DFT results

According to DFT-PBEsol, P substituting for S in NaCNS (Pnma) (1 in 8) has a net spin magnetisation per cell of 1 μ_B and a largest atomic spin magnetic moment of 0.185 μ_B.

According to DFT-PBEsol, a Mg substitutional on Ga in BiGaO3 (P21/c) (substituted fraction x = 1/8) has a net spin magnetisation per cell of 1 μ_B and a largest atomic spin magnetic moment of 0.184 μ_B.